Calculated properties

crystal, symmetry, system, functional, remark, result
"amorphous Si3N4 (F: 4.3 nm⁻², NH: 4.3 nm⁻²)", -, "O atom (in O2; bonded to O, and to N of the surface) of reacted O2 (split into O (on N) and O (on Si)), coverage 0.86 per nm²", r²SCAN ΔSCF on r²SCAN+rVV10 geometries, "its lab check passed, but had no case like this; one small patch, and a learned potential made the glass; the surface is metastable, as it has a lower form; other products may be lower; less sure, as electrons probably drifted into a level that the hole pulls down", "core-level O 1s binding energy (from the vacuum level of the adsorbate-free surface, calibrated to one measured line) 538.69 eV"
anatase (TiO2), -, "Ni-for-Ti substitution, net spin 2 μB at charge +2 and 1 μB at charge +1", HISS, the same atoms are lower as another defect; such values missed their lab check, "relaxation energy (charge +2, from the geometry of charge +1) 1.40 eV; Huang Rhys factor (charge +2, from the geometry of charge +1) 34; effective phonon energy (charge +2, along the +2/+1 configuration coordinate) 37 meV; relaxation energy (charge +1, from the geometry of charge +2) 1.36 eV; Huang Rhys factor (charge +1, from the geometry of charge +2) 27; effective phonon energy (charge +1, along the +2/+1 configuration coordinate) 46 meV"
otherwise H-saturated Ge(001)(2×1), -, "reaction I* + H* → HI(g) (recombinative desorption) at facing atoms of two dimer rows (Ge-I and Sn-H), 2.56 nm² cell", r²SCAN+rVV10, not checked against measurements, "reaction energy (to the adsorbed products, before desorption) 2.05 eV"
ferroelectric orthorhombic HfO2, -, "N-La pair (N_{O}–La_{Hf}), charge +2, at a 3-fold site of O, C1 symmetry, atom: the defect's N, with 2 O, 2 Hf and 1 La as neighbours", r²SCAN, -, "single-atom (Einstein) wavenumber (stiffest axis, with all other atoms held) 762 cm-1; single-atom (Einstein) wavenumber (middle axis, with all other atoms held) 646 cm-1; single-atom (Einstein) wavenumber (softest axis, with all other atoms held) 466 cm-1"
RuO4 adsorbed on Ru/Si-terminated CsCl-type RuSi(110) precovered with 12.3 O per nm², -, 0.97 nm² cell, optB88-vdW//rev-vdW-DF2, "the same calculation in rev-vdW-DF2 missed its lab check on clean surfaces; the surface itself rearranges; the layer rearranges into a higher form than its reference, and a lower one may exist; an adsorbed state may be short-lived; the layer has a lower arrangement that the search missed; the search may have missed a lower arrangement of the layer; may include a further rebuilding of the surface", adsorption energy (negative if bound) -4.64 eV; change in adsorption energy from the clean surface (positive if weaker) 0.62 eV
pristine Al(111), -, "ordered monolayer of the carboxylic acid C12H24O2 (R-COOH → RCOO* + ½ H2, R = undecyl), 4.15 molecules per nm², 2 per cell", rev-vdW-DF2, this kind of calculation missed its lab check; such changes were mostly too negative; a thicker slab binds a little more weakly, change in work function on coating -1.45 eV
Na impurity at the coincidence-matched Cu(111)/Ta(110) (bcc) heterointerface, -, "one solute atom per 0.78 nm², matched at 14:10 surface cells, rotated by 10.2°, Ta strained by 3.1% and -2.7%", GGA-PBEsol, "the same calculation in r2SCAN missed its lab check; an idealized interface, with no sites tried inside the Ta; the conductor would break within itself first", Rice-Wang change in the work of separation per solute atom (negative if embrittling) (solute on the Cu fracture surface) -2.46 eV
Si2 Ti1, No. 70, "randomly placed Cl atoms on Si sites, 2.9 per 100 lattice sites, or 4% of the Si sites", r²SCAN on PBEsol geometries, -, rough share of the projected density of states at the Fermi level (on Ti) 82 %; rough share of the projected density of states at the Fermi level (on Si) 17 %; rough share of the projected density of states at the Fermi level (on Cl) 1 %
2H-AlN, -, "Li-for-Al substitution, charge +1, spin 3/2, about C3v symmetry, nucleus: Al with 4 N at 1.87 to 1.91 Å, 3.14 Å from the atom with the most spin, mean of 3 alike", PBEsol on HSE06 geometries, -, quadrupole coupling eQVzz/h of ²⁷Al -2.38 MHz; net spin on the atom (in its Voronoi cell) 0.003 electrons
pristine Cu(111), -, "N atom (bonded to 2 C and Zr; N-C 1.45 Å, N-Zr 2.08 Å) of intact adsorbed Zr(NMe2)4, coverage 0.67 per nm²", PBEsol ΔSCF on r²SCAN+rVV10 geometries, "its lab check passed, but had no case like this; the hole is probably overscreened in this small cell; a charge-transfer final state, so the main line may lie higher", "core-level N 1s binding energy (from the Fermi level, calibrated to one measured line) 398.09 eV"
Hf1 O4 Si1, No. 141, "H-Si pair (H_{i}–Si_{Hf}), charge +2, spin 1/2, about C1 symmetry, nucleus: O with 1 Si at 1.67 Å and 1 Hf at 2.15 Å, with the most spin", HSE, -, principal ¹⁷O hyperfine value (smallest in size) 67.1 MHz; principal ¹⁷O hyperfine value (middle in size) 68.1 MHz; principal ¹⁷O hyperfine value (largest in size) -281 MHz; core-polarization part of the isotropic ¹⁷O hyperfine coupling 97.8 MHz
H-covered InN(0001), -, "reaction N2H4(g) + H* → N2H3* + H2(g) (exchange with a surface group; the molecule's H atom bonds to the surface group's H atom, and the rest of the molecule stays on the surface) at a surface In atom, H on three top atoms in four, 1.30 nm² cell", RPBE//r²SCAN+rVV10, not checked against measurements; other bonds change too, "adsorption energy before reaction (negative if bound) -0.97 eV; reaction energy (from the separated reactants to the separated products) -0.46 eV; reaction energy (from the separated reactants to the adsorbed products, before desorption) -0.25 eV; desorption energy of the gaseous product -0.22 eV"
conversion of surface-bound CH3CH2I to surface-bound CH2CH2I and one H adatom on Ir(111) with acac preadsorbed at an areal density of 3.1 nm⁻², -, "1.61 nm² cell, acac: acetylacetonate", harmonic transition-state theory on RPBE//rev-vdW-DF2, "the layer has a lower arrangement that the search missed; the barrier may be too high, as the path starts above the reactants' lowest state; the layer rearranges into a higher form than its reference, and a lower one may exist; the search may have missed a lower arrangement of the layer", "log10 of the reaction probability per collision from the gas (300 °C, if the layer doesn't block it) -25.7"
monoclinic Ga2O3, -, "Mg-Fe pair (Mg_{Ga}–Fe_{Ga}), charge -1, spin 5/2, on the Ga site with 6 O at a mean 2.00 Å and the Ga site with 6 O at a mean 2.00 Å, about C1 symmetry, nucleus: O with 2 Ga at 1.83 to 1.84 Å and 1 Fe at 1.98 Å, 1.98 Å from the atom with the most spin", r²SCAN on HSE06 geometries, -, quadrupole coupling eQVzz/h of ¹⁷O 5.68 MHz; net spin on the atom (in its Voronoi cell) 0.114 electrons
gas-phase silylation TS for MoF5 + SiHCl3 → Mo(SiCl3)F4 + HF, -, doublet path, ωB97X-V, -, Mo-F distance (breaking bond) 2.13 Å; Mo-F Mayer bond order (breaking bond) 0.45; H-Si distance (breaking bond) 1.78 Å; H-Si Mayer bond order (breaking bond) 0.33; Mo-Si distance (forming bond) 2.83 Å; Mo-Si Mayer bond order (forming bond) 0.57
gas-phase oxidative insertion of Ir(Me-amd)(CO) into CH4 to form IrH(Me-amd)(CH3)(CO), -, "Me-amd: N,N'-dimethylacetamidinate", ωB97M-V//ωB97X-D3(BJ), -, Eckart tunneling factor at the highest transition state (100 °C) 1; Eckart tunneling factor at the highest transition state (200 °C) 1; Eckart tunneling factor at the highest transition state (300 °C) 1; Eckart tunneling factor at the highest transition state (400 °C) 1
rutile MgF2, No. 136, Pt at an interstitial site, G0W0@r²SCAN + r²SCAN relaxation energies, "a lower state may be missing; spin-orbit coupling matters here, and is left out; less sure for a partly filled d or f shell; the host's gap may be too narrow; a doubtful quasiparticle; not converged with the cell's size; not checked against measurements", transition level above valence band (0/-2) 9.34 eV
"Ag(100) surface carrying 9.0 adsorbed fluorine atoms per nm², with no termination before adsorption", -, "reaction F(g) → F(surface), 1.33 nm² cell", RPBE//r²SCAN+rVV10, r2SCAN+rVV10 missed its lab check, mean reaction energy (from zero up to this coverage) -3.05 eV
H-terminated Si0.5Ge0.5(100)-(2×1) with one H per dimer atom, -, "etch step (*Si)GeH3 + *Ge-H → *Si + *Ge + GeH4(g) (GeH4 leaving, with a neighbour's H; once the site has reacted with 2 H2), at the Ge that starts bonded to H at 1.53, H at 1.53, H at 1.54 and Si at 2.40 Å, whose 2.40 Å bond breaks, 1.22 nm² cell", rev-vdW-DF2//r²SCAN+rVV10, r2SCAN+rVV10 missed its lab check on barriers; one random arrangement of the alloy, activation barrier 1.56 eV
ordered Hf0.5Zr0.5O2, No. 4, "Ta-for-Zr substitution, an ordered alloy", DD-RSH-CAM, -, "distance from the Ta atom to its nearest neighbour, O (charge -3) 2.02 Å; displacement of the Ta atom from the lattice site (charge -3) 0.76 Å"
Ru2Al3, I4/mmm, "randomly placed F atoms on Ru sites, 6.0 per 100 lattice sites, or 15% of the Ru sites, atoms at rest, averaged over directions", PBEsol + Kubo-Greenwood, many defects may have changed form on relaxing; not fully relaxed, residual resistivity 173 μΩ cm; residual resistivity per defect concentration 29 μΩ cm per % of sites
the aqueous cleavage of the Si-N bond of Si(CH3)2(NH2)-NHSiH3 (a cluster model of SiCN) by H3PO4 with H3O⁺, -, "3 further explicit waters, etchant at 1 mol/L, its parts already together, associative path", PBE0-D3(BJ)/SMD//B3LYP-D4, this method missed its lab check; the vibrations don't confirm a saddle; ωB97M-V's Si-N barriers are far below those from measured etch rates, "Gibbs energy barrier at 25 °C (largest rise from the reactants or any minimum reached first) 27.0 kJ/mol; log10 of the Eyring rate per bond in s⁻¹ (25 °C, 1 mol/L of preassociated etchant) 8.1"
"amorphous multicomponent oxide with In, Ga and Zn cations in a mole ratio of 2:1:2", -, "In atom (bonded to 5 O; 3.96 Å from the defect) at an O vacancy (charge 0; the missing O was bonded to 2 In and 2 Ga; nearest metals In at 1.9 Å, Ga at 2.1 Å, Ga at 2.2 Å, In at 2.4 Å and Zn at 2.9 Å)", LAK on r²SCAN geometries, "such values missed their lab check, which had only other elements; a learned potential made the glass; it may ionize in a larger cell", quadrupole coupling C_Q of ¹¹⁵In 177 MHz
uncoated NiAl(110) substrate, -, "ordered monolayer of the phosphonic acid C12H27O3P (R-PO(OH)2 → RPO3H* + ½ H2, R = dodecyl)", BEEF-vdW on rev-vdW-DF2 geometries, "not checked against measurements; a small difference, which magnifies errors", "reaction energy per added molecule (on going from 3.46 to 4.33 per nm², negative if favourable) -3.0 eV"
4H-SiC(000-1) with single-bilayer steps and hydrogen passivation everywhere but the reaction site, -, "reaction CH3Cl(g) → CH3* + Cl* (dissociative adsorption) at two neighbouring atoms of a step's edge (bare Si and bare Si), 2.62 nm² cell", r²SCAN+rVV10, a structure isn't fully relaxed; its electronic state is in doubt, zero-point correction to the reaction energy (from the separated reactants to the product) 0.06 eV
clean (111) surface of germanium in its 2×2 adatom reconstruction, -, "reaction SiHCl3(g) → SiCl3* + H* (dissociative adsorption; SiCl3 goes to the Ge rest atom and H to the Ge adatom) at an adatom and the nearest rest atom (bare Ge and bare Ge), 1.66 nm² cell", HSE06-D3(BJ)//r²SCAN+rVV10, r2SCAN+rVV10 missed its lab check on barriers, activation barrier (from the adsorbed state) 0.55 eV; transition-state energy (relative to the separated reactants) -0.05 eV; reverse barrier 0.51 eV; overall barrier (largest rise from any state to a later one) 0.55 eV
"hydroxylated monoclinic ZrO2(-111), with 4.5 bridging OH per nm²", -, "reaction O-Zr(NEt2)3* + H2O → O-Zr(NEt2)2(OH)* + HNEt2 (co-reactant's ligand exchange; following O-H* + Zr(NEt2)4 → O-Zr(NEt2)3* + HNEt2; the grafted Zr is bonded to two O of the surface), 1.33 nm² cell", rev-vdW-DF2//r²SCAN+rVV10, r2SCAN+rVV10 missed its lab check on barriers; other bonds change too; the barrier may be largely the molecule's release from another site, reverse barrier (from the adsorbed products) 0.93 eV
"GaN(10-10), with one NH2 on each top Ga and one H on each top N, after adsorbing 6.1 HF per nm²", -, 0.99 nm² cell, HSE06//r²SCAN+rVV10, -, shift of the vacuum level from the unmodified surface (against the potential deep in the slab) 0.30 eV
"N/NiSi(010) (coverage 7.1 atoms nm⁻², clean starting surface, Pnma cell with b shortest)", -, "reaction 1/2 N2(g) → N(surface), 1.13 nm² cell", r²SCAN+rVV10, "not checked against measurements; a rebuilt layer, which a real surface needn't reach; the starting surface has a lower form", mean reaction energy (from zero up to this coverage) -1.21 eV; mean reaction energy (from 3.5 per nm² up to this coverage) -1.18 eV
α-cristobalite SiO2(101) surface with 4.9 single silanol groups/nm², -, "reaction Al-O-H* + SiMe3(NMe2) → Al-O-SiMe3* + HNMe2 (next cycle's ligand exchange; following O-H* + AlMe3 → O-AlMe2* + CH4 and then O-AlMe2* + H2O → O-AlMe(OH)* + CH4 and then O-AlMe(OH)* + H2O → O-Al(OH)2* + CH4; the grafted Al is bonded to one O and one OH of the surface), 1.63 nm² cell", r²SCAN+rVV10, the starting surface has a lower form, length of the new Si-O bond in the product 1.66 Å; length of the new H-O bond in the product 1.00 Å
S on Si's site with added H near the interface of pseudomorphic Si0.75Ge0.25 on Si(001), -, 3.3 Å into the Si0.75Ge0.25 from interface 1, r²SCAN, one site in one model; not checked against measurements, binding energy (positive if bound) relative to interstitial H 8.3 Å into the Si0.75Ge0.25 (Fermi level at the VBM of Si0.75Ge0.25) 1.49 eV; binding energy (positive if bound) relative to interstitial H 8.3 Å into the Si0.75Ge0.25 (Fermi level at mid-gap of Si0.75Ge0.25) 1.70 eV; binding energy (positive if bound) relative to interstitial H 8.3 Å into the Si0.75Ge0.25 (Fermi level at the CBM of Si0.75Ge0.25) 1.31 eV
rutile TiO2 with 1 B for Ti and 1 Ta for Ti in 16 formula units, -, "lowest arrangement found, stress-free, space group P1", r²SCAN+rVV10, not checked against measurements; the rutile cell can't hold a distortion that may lower it, share of O in the valence band edge 0.97; share of Ti in the conduction band edge 0.95; share of O in the conduction band edge 0.05